Calculations on TiNbMoRu [F-43m] with SevenNet-0 (machine-learned potential) yield a polycrystalline longitudinal sound velocity of 5.354 km s⁻¹, an isotropic aggregate VS of 1.821 km s⁻¹ and an elastic-constant Debye temperature TD of 245.3 K.

Calculations on AlBNP [P3m1] (-1.5% [1-100] uniaxial strain) with DFT (PBEsol) yield a polycrystalline longitudinal sound velocity of 10.46 km s⁻¹, an isotropic aggregate VS of 6.174 km s⁻¹ and an elastic-constant Debye temperature TD of 907.1 K.

Calculations on AlB2N3 [I-4m2] (+1.6% (001) biaxial strain) with DFT (PBEsol) yield a polycrystalline longitudinal sound velocity of 12.97 km s⁻¹, an isotropic aggregate VS of 8.025 km s⁻¹ and an elastic-constant Debye temperature TD of 1350 K.

Calculations on B1 lutetium nitride with PET-OMAD-S (machine-learned potential) yield a polycrystalline longitudinal sound velocity of 5.269 km s⁻¹, an isotropic aggregate VS of 3.390 km s⁻¹ and an elastic-constant Debye temperature TD of 475.2 K.